| crystal | case | method | remark | defect level (+2/+1) above E_V of a-In2O3 [eV] |
|---|---|---|---|---|
| V_In with added H near the a-HfO2/a-In2O3 interface | at a depth of 3.0 Å in amorphous In2O3 from interface 1 | HISS | one site in one model; a metastable level in HSE06; the glass itself may hold the carrier; includes a wider rearrangement of the stack; its depth differs with its charge; the same calculation in HSE06 missed its lab check | 1.99 |